DFT results

| compound | symmetry | case | method | remark | result |
|---|---|---|---|---|---|
| V_Si near the SiO2/Si(111) interface | - | in Si, 4.7 Å from interface 2, site coordinated by 4 Si, EF at the Si VBM, chemical potential referenced to Si | HISS | one site in one model; not checked against measurements | defect formation energy E_f for q = +1 3.92 eV; defect formation energy E_f for q = 0 4.10 eV; defect formation energy E_f for q = -1 5.13 eV; defect formation energy E_f for q = -2 6.81 eV |
| amorphous gallium-zinc oxide (1:1 Ga:Zn) | - | Ga atom (bonded to 4 O; 3.65 Å from the defect) at an O vacancy (charge 0; the missing O was bonded to 2 Ga and 1 Zn; nearest metals Ga at 1.5 Å, Ga at 1.6 Å, Zn at 2.3 Å, Zn at 3.3 Å and Ga at 3.6 Å) | r²SCAN | such values missed their lab check; a learned potential made the glass | ⁷¹Ga quadrupole coupling constant (C_Q) 15.9 MHz; quadrupolar asymmetry parameter ηQ 0.56 |
| fluorinated rutile SnO2(110) surface with F coverage of 9.3 nm⁻² | - | ligand transfer F* + HBr → Br* + HF, which hands Br to a top Sn atom (originally bonded to 5 O and 1 F), surface area of 1.29 nm² per cell | r2SCAN+rVV10 | sensitive to the slab's thickness | r(Br-Sn) at the TS, bond formed 3.11 angstrom; r(H-F) at the TS, bond formed 1.12 angstrom; r(H-Br) at the TS, bond broken 1.68 angstrom; r(F-Sn) at the TS, bond broken 2.14 angstrom; lower bound on the magnitude of the transition-state imaginary frequency 185 1/cm |
| amorphous Ga-Zn oxide (Ga:Zn = 1:2) | - | O atom (bonded to 2 Ga and 1 Zn; 3.18 Å from the defect) at interstitial H (charge -1; as a hydroxyl; nearest metals Zn at 2.4 Å, Zn at 2.6 Å, Zn at 2.6 Å, Zn at 2.6 Å and Zn at 2.7 Å) | r²SCAN | such values missed their lab check; a learned potential made the glass; metals trap two of the electrons, and in HSE06 such forms are almost never as stable as charge +1; includes a lasting rearrangement of the glass | NQCC C_Q for ¹⁷O 5.66 MHz; quadrupolar asymmetry parameter ηQ 0.23 |
| bare Ge(111), with adatoms and rest atoms (2×2) | - | etch step ClF3(g) → ClF (near the surface, with no covalent bond to it) + 2 F (each on 1 Ge) (ClF3 breaking its Cl-F bond), simulation cell of 1.66 nm² | HSE06-D3(BJ)//r2SCAN+rVV10 | not checked against measurements | energy of the product state with respect to the non-interacting reactants -5.85 eV |
| intact O2 molecule in the interstitial space of amorphous In–Ga–Zn oxide (In/Ga/Zn = 4/1/1) | - | - | HISS | a learned potential made the glass; not checked against measurements; it may sooner change its charge at most sites; a lower hop is often missed; one hop doesn't show how mobile it is; the sites that gave a value needn't be typical | site-to-site standard deviation of the lowest activation energy for a single O2 hop (sites beside voids, charge 0) 0.81 eV |
| Ni2Si | Pnma | interstitial Mn | RPBE on r2SCAN geometries | not checked against measurements; it pushes an atom of Ni off its site | solution energy of Mn relative to bulk Mn 3.12 eV |
| alpha-quartz GeO2 | - | Ge vacancy (V_Ge), spin state with total moment 0 μB for defect charge 0 and 1 μB for defect charge -1, metastable form of the defect at charge -1 | r²SCAN | one charge is never the lowest (negative U); such barriers missed their lab check, and real ones can be far lower | classical hole capture barrier at charge -1 from the configuration coordinate diagram 1.56 eV |
| surface-chlorinated monoclinic HfO2(-111) (Cl coverage: 9.2 atoms/nm²) | - | reaction Hf* + 4 Cl* + 4 iPrOH(g) → Hf vacancy + Hf(OiPr)4(g) + 4 HCl(g) at a top Hf atom (originally bonded to 4 O and 3 Cl), surface area of 1.31 nm² per cell | ωB97M-V//r2SCAN+rVV10 | r2SCAN+rVV10 missed its lab check on which materials etch; includes the strain of a crowded layer; may include a rearrangement of the surface | overall reaction energy, normalized per atom removed 2.66 eV |
| pristine NiAl(110) | - | C atom (in a molecule with no bond to the surface; bonded to H, 2 C and Ru; one of 8 alike) of intact adsorbed Ru(EtCp)2, adsorbed at an areal density of 1.08/nm² | r2SCAN ΔSCF on r2SCAN+rVV10 geometries | not checked against measurements; the hole is probably overscreened in this small cell | core-level C 1s binding-energy shift (relative to C bonded to H, 2 C and Ru in gaseous Ru(EtCp)2, a mean over 8 such atoms, after adding the adsorbate-free surface's work function) -0.79 eV; final-state (screening) part of the C 1s shift (relative to C bonded to H, 2 C and Ru in gaseous Ru(EtCp)2, a mean over 8 such atoms, after adding the adsorbate-free surface's work function) -1.35 eV |
| wurtzite AlN | - | complex formed by B on the Al site and interstitial N (B_Al–N_i), charge +2, spin 1/2, about Cs symmetry, nucleus: B with 3 N at 1.45 to 1.47 Å, part of the defect, 1.45 Å from the atom with the most spin | DD-PBE0 on HSE06 geometries | - | isotropic ¹¹B hyperfine coupling constant -21.0 MHz; b(¹¹B) (A∥ = a + 2b) 2.41 MHz; nuclear quadrupole coupling constant of ¹¹B 4.30 MHz; ∫(ρ↑ − ρ↓) dV over the atom's Voronoi cell -0.009 electrons |
| Ni3Sn4 | C2/m | Ni3Sn4-type structure, axes b < c < a, β = 105°, in tension along [001], other stresses relaxed | r²SCAN | this method missed its lab check | ideal tensile strength (first maximum of the true stress) 7.54 GPa; normalised ideal strength σid/E 0.052 |
| a bilayer of ZrSSe (S-Zr-Se from the bottom) on ZrSSe (Se-Zr-S from the bottom) in AcB BaC stacking | - | sites lettered from the bottom, anions in capitals | optB86b-vdW | not checked against measurements; sensitive to the choice of valence shells | stacking energy relative to AcB CbA 48.37 meV per unit cell; van der Waals gap (distance between facing atomic planes) 3.451 angstrom |
| wurtzite GaN | - | complex formed by Be on the Ga site and Sc on the Ga site (Be_Ga–Sc_Ga), μ_tot(q = 0) = 1 μB, μ_tot(q = -1) = 0 μB | HSE06 | - | charge-state transition level (0/1−) referenced to the VBM 0.47 eV; charge-state transition level (0/1−) under the CBM 2.74 eV |
| SiH3SiHSiH3–H bond-breaking step Si3H8* → SiH3SiHSiH3* + H* on Si-terminated Mo3Si(110) with 3.0 CO nm⁻² preadsorbed | - | in-plane cell area 1.35 nm² | harmonic transition-state theory on rev-vdW-DF2 | this method missed its lab check on clean surfaces' barriers; it may split as it lands | log₁₀ of the forward rate constant kf (s⁻¹) at 200 °C 8.3; log₁₀ of the forward rate constant kf (s⁻¹) at 300 °C 9.2; log₁₀ of the forward rate constant kf (s⁻¹) at 400 °C 9.8 |
| hydroxylated monoclinic-phase ZrO2(-111) at 4.5 bridging OH per nm² | - | reaction O-H* + Ti(OiPr)4 → O-Ti(OiPr)3* + iPrOH (first ligand exchange), in-plane supercell area of 1.33 nm² | r2SCAN+rVV10 | - | top of the slab's occupied states referenced to vacuum before the step -6.53 eV; vacuum-referenced LUMO level of the slab prior to the reaction -2.10 eV; outward dipole change Δμ per cell (TS − initial surface) 0.58 e Å |
| single Nb atom on freestanding monolayer 1H-MoSe2 with one Mo and three adjacent Se atoms removed from the upper face | - | initial adsorption site, atom arriving from below | r2SCAN+rVV10 | this method missed its lab check | vertical displacement from the sheet midplane, upward positive -0.15 angstrom |
| gaseous MnCp(CO)2(PF3)⁻ | - | doublet, anion of: dicarbonyl(cyclopentadienyl)(trifluorophosphine)manganese | ωB97X-D3(BJ) | - | Hirshfeld charge on Mn -0.07 e; Cp ligand charge (Hirshfeld) -0.30 e; net Hirshfeld charge of each carbonyl (CO) ligand -0.21 e; q_Hirshfeld(PF3) -0.21 e; Hirshfeld spin population on the Mn atom 0.93; Hirshfeld spin population on the Cp ligand 0.14 |
| interstitial H in amorphous In2O3 (in cells of 150 atoms) | - | - | HSE06 (relaxed in HSE06) | a learned potential made the glass; the activation energy is too high, to judge by measurements on In-Ga-Zn oxides | inter-sample standard deviation of the long-range activation barrier for migration from the deepest site, charge state +1 0.09 eV |
| aqueous reaction of H3PO4 with Si(OH)3–NHSi(NH2)3 (a molecular model of silicon nitride) to cleave the Si–N linkage | - | 1 M etchant, 3 more waters treated explicitly, associative channel | ωB97M-V/SMD//B3LYP-D4 | this method missed its lab check; the change with temperature is unreliable; ωB97M-V's Si-N barriers are far below those from measured etch rates | Gibbs energy of activation at 80 °C taken as the largest increase from the reactants or any preceding minimum 51.0 kJ mol⁻¹; lg(k/s⁻¹) per bond from Eyring theory at 80 °C and c(etchant) = 1 mol/L 5.3; Gibbs energy of activation at 160 °C taken as the largest increase from the reactants or any preceding minimum 62.1 kJ mol⁻¹; lg(k/s⁻¹) per bond from Eyring theory at 160 °C and c(etchant) = 1 mol/L 5.5 |
| reactant complex of the gas-phase protolysis TiCpCl3 + N2H4 → Ti(NH2NH)Cl3 + CpH | - | spin multiplicity 1 | ωB97X-D3(BJ) | - | distance between the Ti and C atoms whose bond is broken in the reaction 2.31 angstrom; titanium-carbon bond order from Mayer analysis for the bond that the reaction breaks 2.25; distance between the H and N atoms whose bond is broken in the reaction 1.01 angstrom; hydrogen-nitrogen bond order from Mayer analysis for the bond that the reaction breaks 0.94; d(Ti–N) for the bond formed by the reaction 2.27 angstrom; bond order (Mayer) of the Ti–N bond formed on going from reactants to products 0.49 |
| diffusion of the interstitial C along the (211) twin boundary in C11b WSi2 | - | - | RPBE | not checked against measurements; some host atoms leave their sites in the lowest form | barrier height for diffusive migration along [1-20] 1.33 eV; barrier height for diffusive migration along [21-5] 1.33 eV; lowest-direction migration energy relative to bulk 0.53 eV; migration barrier in the easiest direction minus the bulk's, plus the segregation energy -1.79 eV |
| H interstitial near the amorphous Al2O3/bixbyite In2O3(001) interface | - | distance to interface 1 = 1.2 Å, in a-Al2O3, CN(O) = 1 at q = +1, CN(In) = 2 at q = -1 | HISS | one site in one model; a metastable level in HSE06; its depth differs with its charge; the same calculation in HSE06 missed its lab check | (0/-1) charge-transition level measured from the valence-band top of bixbyite In2O3 2.31 eV |
| Mo(CH2CHCH2)Cp(CO)2 adsorbed on Mo(321) precovered with 10.8 NH per nm² | - | in-plane cell area 1.67 nm² | optB88-vdW//rev-vdW-DF2 | the same calculation in rev-vdW-DF2 missed its lab check on clean surfaces; an adsorbed state may be short-lived; it may split as it lands; an adsorbate's ring lies on the surface, and has nearly left its metal; it binds differently on the clean surface | coverage-induced change in adsorption energy from the clean surface (positive if weaker) 4.32 eV |